{"compound": "monoclinic titanium vanadium tungsten silicide (TiV₄WSi₂)", "space_group": "Pm, monoclinic", "method": "r²SCAN", "crystallographic density D_x [g/cm3]": 7.55, "E_coh per atom [eV/atom]": 5.52, "total DOS at the Fermi energy [per eV per atom]": 1.096}
{"compound": "trigonal Hf₃C₂O", "space_group": "P3̄m1, trigonal", "method": "r²SCAN", "crystallographic density D_x [g/cm3]": 12.87, "signed distance to the hull of all other phases (positive above) [meV atom⁻¹]": 70, "E_coh per atom [eV/atom]": 7.84, "total DOS at the Fermi energy [per eV per atom]": 0.22}
{"compound": "rhombohedral MgAs₂Te₂Se₂", "space_group": "R3̄m, rhombohedral", "method": "r2SCAN+rVV10", "crystallographic density D_x [g/cm3]": 5.53, "E_coh per atom [eV/atom]": 3.03}
{"compound": "Nb6IrSi", "space_group": "Pm-3", "method": "r²SCAN", "crystallographic density D_x [g/cm3]": 9.59, "signed distance to the hull of all other phases (positive above) [meV atom⁻¹]": 62, "E_coh per atom [eV/atom]": 6.73, "total DOS at the Fermi energy [per eV per atom]": 0.95}
{"compound": "triclinic Tl₂Te₂O₇", "space_group": "P1, triclinic", "method": "r²SCAN", "crystallographic density D_x [g/cm3]": 7.98, "signed distance to the hull of all other phases (positive above) [meV atom⁻¹]": 78, "E_coh per atom [eV/atom]": 3.53}
{"compound": "hexagonal titanium aluminum boride (Ti₄Al₇B₂₄)", "space_group": "P6mm, hexagonal", "method": "r²SCAN", "crystallographic density D_x [g/cm3]": 3.51, "signed distance to the hull of all other phases (positive above) [meV atom⁻¹]": 54, "E_coh per atom [eV/atom]": 5.87, "total DOS at the Fermi energy [per eV per atom]": 0.11}
{"compound": "Ba3Al6Si2O16", "space_group": "P1", "method": "r²SCAN", "crystallographic density D_x [g/cm3]": 3.64, "signed distance to the hull of all other phases (positive above) [meV atom⁻¹]": 37, "E_coh per atom [eV/atom]": 6.31}
{"compound": "monoclinic strontium lanthanum molybdenum oxide (SrLa₂MoO₆)", "space_group": "P2₁/c, monoclinic", "method": "r2SCAN+U", "crystallographic density D_x [g/cm3]": 6.19, "signed distance to the hull of all other phases (positive above) [meV atom⁻¹]": 63}
{"compound": "monoclinic intermetallic Ag₂Au₃Ga", "space_group": "C2/c, monoclinic", "method": "r²SCAN", "crystallographic density D_x [g/cm3]": 13.98, "signed distance to the hull of all other phases (positive above) [meV atom⁻¹]": 22, "E_coh per atom [eV/atom]": 3.24, "total DOS at the Fermi energy [per eV per atom]": 0.28}
{"compound": "orthorhombic intermetallic PdBi", "space_group": "Cmcm, orthorhombic", "method": "r2SCAN+rVV10", "crystallographic density D_x [g/cm3]": 12.39, "E_coh per atom [eV/atom]": 3.77, "total DOS at the Fermi energy [per eV per atom]": 0.425, "measured": "PdBi (sobolevskite, P63/mmc): density = 11.88 g/cm³ (X-ray density)"}
{"compound": "hexagonal Y₂CF₂", "space_group": "P6₃mc, hexagonal", "method": "r²SCAN", "crystallographic density D_x [g/cm3]": 5.07, "signed distance to the hull of all other phases (positive above) [meV atom⁻¹]": 47, "E_coh per atom [eV/atom]": 6.18}
{"compound": "rhombohedral CdSb₂I₂", "space_group": "R3̄m, rhombohedral", "method": "r2SCAN+D4", "crystallographic density D_x [g/cm3]": 5.53}
{"compound": "MgAlB6", "space_group": "Cmce", "method": "r²SCAN", "crystallographic density D_x [g/cm3]": 2.49, "signed distance to the hull of all other phases (positive above) [meV atom⁻¹]": 188, "E_coh per atom [eV/atom]": 5.28}
{"compound": "BiAsTe3", "space_group": "R3m", "method": "r2SCAN+rVV10", "crystallographic density D_x [g/cm3]": 7.02, "signed distance to the hull of all other phases (positive above) [meV atom⁻¹]": 32, "E_coh per atom [eV/atom]": 2.73}
{"compound": "orthorhombic bismuth manganese oxide (BiMn₂O₅)", "space_group": "Pbam, orthorhombic", "method": "r2SCAN+U", "crystallographic density D_x [g/cm3]": 7.08, "signed distance to the hull of all other phases (positive above) [meV atom⁻¹]": -49, "measured": "density = 7.133 g/cm³ (pycnometry)"}
{"compound": "triclinic gadolinium titanium tantalum oxide (Gd₅Ti₂TaO₁₄)", "space_group": "P1, triclinic", "method": "r²SCAN", "crystallographic density D_x [g/cm3]": 7.56, "signed distance to the hull of all other phases (positive above) [meV atom⁻¹]": 18, "E_coh per atom [eV/atom]": 7.11}